Simulation summary

Cu at the (11-23)[1-100] symmetric tilt boundary in hexagonal close-packed Ru, taking the place of ruthenium atoms, 3.63 solute atoms per square nanometre by DFT-r2SCAN -> minimum Cu–Ru separation 2.59 Å, net atomic charge of the Cu solute from Bader analysis 0.10 e, Δδ_n (normal expansion, relative to clean GB) -0.04 Å